Calculated properties

2:1 OH:H mixed monolayer on the silicon face of cubic (3C) SiC(111) strained by −3% | Our DFT code (LDA) (remark: counted from the hydrogen-terminated face) | induced surface stress: 0.360 N/m
silicon (111) surface strained by −3% with hydrogen on two-thirds of its sites and iodine on the rest | PBEsol (remark: counted from the hydrogen-terminated face) | induced surface stress: 0.0972 N/m
NC-terminated Si-face 3C-SiC(111) under −1% strain | PBEsol (remark: counted from the hydrogen-terminated face) | induced surface stress: -2.36 N/m
germanium (111) surface strained by +1% with chlorine on two-thirds of its sites and nitrogen on the rest | Our DFT code (LDA) (remark: counted from the hydrogen-terminated face) | induced surface stress: 3.06 N/m
germanium (111) surface at +1.2% applied strain with CH3 grafted on two-thirds of the sites and CCH on the rest | Our DFT code (LDA) (remark: counted from the hydrogen-terminated face) | induced surface stress: 0.0904 N/m
⅔ CF3 + ⅓ As on Ge(111) at +3% strain | PBEsol (remark: counted from the hydrogen-terminated face) | induced surface stress: 0.308 N/m
⅓ H + ⅓ NC + ⅓ OH on the Si face of 3C-SiC(111) | VASP (PBE) (remark: counted from the hydrogen-terminated face) | induced surface stress: -0.491 N/m
Si(111) terminated with 2/3 CH3 and 1/3 Br | PBEsol (remark: counted from the hydrogen-terminated face) | induced surface stress: -0.168 N/m
−1% strained diamond (111) with a mixed 2:1 H/OH termination | Our DFT code (LDA) (remark: counted from the hydrogen-terminated face) | induced surface stress: -0.221 N/m
F on diamond (111) at −1% strain | Our DFT code (LDA) (remark: counted from the hydrogen-terminated face) | induced surface stress: -3.04 N/m
⅔ H + ⅓ CH3 on the C face of 3C-SiC(111) at −1% strain | PBEsol (remark: counted from the hydrogen-terminated face) | induced surface stress: 0.329 N/m
⅓ CN + ⅓ F + ⅓ P on the C face of 3C-SiC(111) | PBEsol (remark: counted from the hydrogen-terminated face) | induced surface stress: -4.51 N/m